First-principles data

compound; symmetry; system; theory; remark; result; observed
indium gallium aluminum arsenide (InGaAlAs₃); P3m1, #156; -; GFN1-xTB (tight binding); -; "Hill shear modulus 17.51 GPa; VRH Young's modulus 47.90 GPa; C11 92.34 GPa; C12 45.93 GPa; C13 42.66 GPa; C33 96.85 GPa"; -
Zr4Fe6AlSb; P-3m1; spins ferromagnetic; LAK; -; "DOS near EF (about ±0.4 eV) 0.503 states/eV per atom; electron spin polarization in an energy window around EF 8.87 %; maximum local spin moment 2.387 μB"; -
AuSbSn₂O₆; Pmm2, #25; -; DFT (PBE); -; electron band mass 0.54 m₀; -
TaRu₂Co intermetallic; P4/mmm, #123; -; MACE-MPA-0 (machine-learned potential); without LO-TO splitting; highest optical phonon frequency at Γ 180 1/cm; -
wurtzite CdSe; P63mc; -; GW (G₀W₀@PBE); -; theoretical direct gap Eg,dir 1.329 eV; band gap = 1.74 eV (hexagonal)
Pb2ZrTiO6; Imm2; -; DFT (PBEsol); -; theoretical direct gap Eg,dir 2.712 eV; -
scandium indium tin carbide (Sc₆InSnC₂); Fm-3m, #225; -2% [110] uniaxial strain; DFT (PBE); -; "calculated density 4.751 g/cc; nearest-neighbor distance averaged over all atoms 2.434 Å; shortest Sc–neighbor distance in the first coordination shell 2.251 Å; maximum first-shell Sc–neighbour separation r_max 2.275 Å; average strain perpendicular to the loading direction 0.373 %"; -
ordered Sc₀.₇₅Al₀.₂₅N; P4/mmm, #123; +2.4% axial strain along [110] at fixed cross-section; PET-OMAD-S+D3(BJ) (machine-learned potential); without LO-TO splitting; highest optical phonon frequency at Γ 772 1/cm; -
Ti₄Al₂CN; P-3m1, #164; biaxial ε∥ = -2.4%, (10-10) plane; PET-OMAD-S (machine-learned potential); -; "elastic strain energy 14.96 meV/atom; avg. in-plane stress (+ = tension) -7.812 GPa"; -
Fe₅Co₃ intermetallic; Cmmm, #65; biaxial ε∥ = -1.5%, (001) plane; DFT (PBE); -; "lattice parameter a 2.788 Å; lattice parameter b 3.976 Å; c 16.22 Å; calculated density 8.425 g/cc; nearest-neighbor distance averaged over all atoms 2.428 Å; shortest Fe–neighbor distance in the first coordination shell 2.428 Å"; -
ordered In₀.₂₅Al₀.₇₅N; P3m1, #156; at 4 gigapascals; DFT (PBE); -; hole effective mass mh* harmonically averaged over directions 0.719 m₀; -
HfSnSi₂O₈; I-4m2, #119; -; TASK; -; theoretical direct gap Eg,dir 4.604 eV; -